Simulation summary

formula	space group	case	functional	remark	CBM depth below vacuum [eV]
Mo2 S3 Se1	P2/m, No. 10	freestanding sheet, 2 layers	HSE06@PBE	-	4.09
Al1 As4 Ga3(11-20) slab	R3m, No. 160	10.0 Å film	r2SCAN	-	4.27
ilmenite-type LiAsO3(11-20) slab	-	4.8 Å film	revPBE+D3(BJ)	-	4.10
Bi1 Ge1 Sb1 Te4	R3m, No. 160	freestanding sheet, 2 layers	rev-vdW-DF2	doubtful	4.44
S2 W1	-	freestanding sheet	optB88-vdW	-	3.92
Al1 Cu1 Te2(110) slab	I-42d, No. 122	4.3 Å film	revPBE	-	3.25
Hf3 S7 Se1 Zr1	-	freestanding sheet	r2SCAN	-	5.09
Se8 Sn3 Zr1	P-3m1, No. 164	freestanding sheet, 2 layers	optB88-vdW	-	6.14
monoclinic Ga2S3(010) slab	-	6.4 Å film	PBEsol	-	4.04
Zn2GeP2Cl2	C2	sheet, 2 layers	HSE06@PBE	doubtful	3.66
As1 I6 Sb1	R3, No. 146	freestanding sheet, 2 layers	r²SCAN+D3(BJ)	doubtful	3.90
Pb1 Se1	-	freestanding sheet	PBEsol	-	3.25
MgTiN2	Pnma	(001) surface, 7.1 Å film	r2SCAN	-	2.64
Mo1 Se4 W1	C2/m, No. 12	freestanding sheet, 2 layers	PBE+D3(BJ)	-	3.84
Ga1 S1	-	freestanding sheet	PBE	-	3.55
Cr1 Ge1 Te3	-	freestanding sheet	HSE06	doubtful: the step to a band edge, which was taken from another method's bands, may not hold here	4.36